Simulation summary

- TaHf2C3 (space group Pnma), point defect Ga_i: r2SCAN (remark: with one C atom pushed out of its site) ΔV_rel(Ga_i) 21.8 Å³
- Fe9Co7 (space group Pm-3m), interstitial Ga: r2SCAN ΔV_rel(Ga_i) 22.5 Å³, Ga-induced change in net cell magnetic moment (one atom added) -1.21 μB
- InFe7N2 (space group Fm-3m), point defect Ga_i: r2SCAN (remark: with one Fe atom pushed out of its site) ΔV_rel(Ga_i) 13.2 Å³
- Sr2Fe2OSe2F2 (space group I4/mmm), interstitial Ga: r2SCAN ΔV_rel(Ga_i) 25.9 Å³, Ga-induced change in net cell magnetic moment (one atom added) 3 μB